AgAlSiTe4 in I-4, No. 82, neutral missing Si atom, 35-atom supercell, referenced to the pure elements; r2SCAN; E_form: 2.5 eV
FeCuO3 in R-3, neutral Fe interstitial, 40-atom cell, from the pure elements; r²SCAN+rVV10 (remark: not the ground state); E_form: 0.2 eV